Computed values

formula & space group & system & theory & remark & result \\
\hline
scandium vanadium oxide (ScV$_2$O$_6$) & Cm & - & Boltzmann equation in r2SCAN+U & without scattering by spins & ratio of maximum to minimum directional lattice thermal conductivity at room temperature from the Boltzmann transport equation with r2SCAN+U 2.35; r2SCAN+U BTE phonon thermal conductivity κ$_{ph}$ in the direction of poorest heat conduction at room temperature 1.52 W/mK; r2SCAN+U direction-averaged lattice thermal conductivity κ$_L$ at room temperature 2.86 W/mK \\
intermetallic ThMn$_6$Ga$_2$Sn$_4$ & P6/mmm & - & DFT (r2SCAN) & - & mean atomic volume 19.0 Å3/atom \\
intermetallic NbW$_3$ & Fm$\bar{3}$m & - & r2SCAN+rVV10 & - & shear elastic modulus 130 GPa; elastic modulus (E) 340 GPa \\
intermetallic Ta$_3$Ir$_5$ & Cmmm & - & r2SCAN+rVV10 & - & calculated E$_g$ 0.00 eV \\
barium titanium niobium oxide (Ba$_3$TiNb$_4$O$_{15}$) & Pc & (101) slab & DFT (r2SCAN) & - & surface energy per unit area 0.97 J m-2 \\
palladium lead sulfide (Pd$_3$Pb$_2$S$_2$) & I2$_1$3 & - & r2SCAN+rVV10 & - & ω$_p$,a 1.85 eV; ħω_p,b 1.85 eV; c-axis plasma frequency 1.85 eV; ħω_p (largest principal component) 1.85 eV \\
CaPd3O4 & Pm-3n & - & DFT (r2SCAN) & - & shear elastic modulus 61 GPa; elastic modulus (E) 164 GPa \\
barium ruthenium oxide (BaRuO$_4$) & I4$_1$/a & temperature: 300 & hybrid DFT (HSE06) & - & four-phonon scattering fraction for heat-carrying phonons at room temperature (BTE, HSE06) 16.1 %; κ-weighted median phonon MFP (HSE06, BTE, 300 K) 9.5 nm \\
Sc3Ir2Cu & Cmmm & - & r2SCAN, for the best-conducting or the mean polarisation & above a zero of ε1 at 2.53 eV that is too damped to count & lowest plasmon energy for the most conductive or the average polarisation 12.71 eV \\
copper indium gallium sulfide (Cu$_2$InGaS$_4$) & I$\bar{4}$2m & - & DFT (r2SCAN) & - & bulk modulus B 79 GPa \\
copper disulfide & Pnnm & - & anisotropic Eliashberg theory in r2SCAN & - & anisotropic Migdal–Eliashberg critical temperature T$_c$ (r²SCAN, SOC-corrected where applicable) 0.6 K \\
cadmium indium aluminum selenide (CdInAlSe$_4$) & I$\bar{4}$ & - & r2SCAN+rVV10 & - & shear elastic modulus 17 GPa; elastic modulus (E) 45 GPa \\